Within r2SCAN+rVV10, Mn3Tl2Te6 [C2/m, monoclinic] is found to have a magnetization M of 1.02 μB/atom. KBe2NpBr8 [R-3] was studied in r2SCAN+rVV10, where its magnetization M equals 0.33 μB/atom.